Computed values

formula; space group; system; theory; remark; QTAIM charge of the F atom with the defect in the +2 charge state [e]
rutile germanium dioxide; No. 136; F interstitial; r2SCAN meta-GGA; "the guest may have taken a host atom's site; this charge state isn't settled"; -0.76